| compound | functional | result |
|---|---|---|
| fcc Pd(111)/trirutile MgSb$_{2}$O$_{6}$(001) | r2SCAN+rVV10 | shortest interatomic distance across the interface 2.05 Å; dipole potential step across the interface -0.773 eV |
| fcc Cu(100)/chalcopyrite MgGeP$_{2}$(001) | r2SCAN+rVV10 | shortest interatomic distance across the interface 2.25 Å |